Q: What does r2SCAN meta-GGA give for Sr5Se2S2Te in Immm (remark: doubtful)?
A: The m_e* is 0.42 m₀.

Q: What does r2SCAN meta-GGA give for orthorhombic intermetallic AgAu5In2 in Pmm2, no. 25?
A: The density ρ is 14.89 g/cm^3, the mean nearest-neighbor separation is 2.906 Å, the a-axis lattice constant is 4.705 Å, the b is 6.059 Å, the c is 5.172 Å and the average Ag-site bond length (12 nearest neighbors) is 2.965 Å.

Q: What does HSE06 hybrid DFT give for hexagonal MnCN2 in P63/mmc, no. 194 (remark: not the ground state)?
A: The B_0 is 102 GPa.

Task: estimate the MS-PBEl result for rhombohedral intermetallic Fe3Zn in R-3m, no. 166 (no spin).
Answer: density of states N(E) averaged over approximately E_F ± 0.4 eV 1.431 states/eV per atom

Q: What does SCAN+rVV10 give for trigonal Sn3S4Te2 in P3m1, no. 156 (on the lattice of Mo3S4Te2)?
A: The density of states N(E) averaged over approximately E_F ± 0.2 eV is 0.269 states/eV per atom.

Task: estimate the DFT (PBEsol) result for tetragonal iron nickel arsenide (Fe2Ni9As) in P4/mmm, no. 123 (at 7.5 GPa).
Answer: total magnetic moment per atom 0.83 μB/atom

Q: What does r2SCAN meta-GGA give for orthorhombic cesium lithium hafnium sulfide (Cs2Li2HfS4) in C222, no. 21?
A: The E_f is -1.67 eV atom⁻¹.

Q: What does r2SCAN meta-GGA give for monoclinic MgGaSiN3 in Cc, no. 9 (+2% biaxial strain in the (001) plane)?
A: The atomic volume is 11.2 Å3/atom.

Task: estimate the HSE06 hybrid DFT result for orthorhombic Ge4SPoTe2 in Fmm2, no. 42 (+2.4% biaxial strain in the (001) plane, other dimensions held).
Answer: mean nearest-neighbor separation 2.667 Å, minimum distance from Po to its nearest neighbors 3.034 Å and first-shell Po bond distance (max.) 3.149 Å

Task: estimate the DFT (PBEsol) result for rhombohedral AsGaCl6 in R-3, no. 148 (remark: doubtful).
Answer: direction-averaged hole mass m_h (harmonic mean) 1.443 m₀

Task: estimate the DFT (PBEsol) result for beta-PbO2 in P42/mnm (+1% biaxial strain in the (110) plane, other dimensions held).
Answer: energy relative to the unstrained structure 3.107 meV atom⁻¹ and mean in-plane stress (negative in compression) 3.562 GPa

Q: What does optB88-vdW give for BiSF in P63mc?
A: The C33 is 60.84 GPa, the C44 is 10.31 GPa and the Poisson's ratio from the Hill-averaged bulk and shear moduli is 0.367.

Task: estimate the HSE12s result for monoclinic niobium molybdenum arsenide (NbMoAs4) in P2/m, no. 10 (+0.75% shear strain between [010] and [001]).
Answer: density of states N(E) averaged over approximately E_F ± 0.4 eV 0.250 states/eV per atom, energy relative to the unstrained structure 0.382 meV atom⁻¹ and shear stress σ_s 0.957 GPa

Task: estimate the PET-OMat-S+D3(BJ) (machine-learned potential) result for rhombohedral rubidium potassium copper phosphide (RbK2Cu3P2) in R-3m, no. 166 (+0.75% uniaxial strain along [11-20]).
Answer: energy relative to the unstrained structure 0.145 meV atom⁻¹ and uniaxial stress (tension positive) 0.259 GPa

Q: What does PET-OMat-S (machine-learned potential) give for orthorhombic intermetallic Fe5Al6 in Immm, no. 71 (+1% biaxial strain in the (010) plane)?
A: The atomic volume is 13.0 Å3/atom.

Q: What does rSCAN give for rhombohedral gallium sulfide (GaS) in R-3m, no. 166 (at 1 GPa)?
A: The m_e* is 0.49 m₀.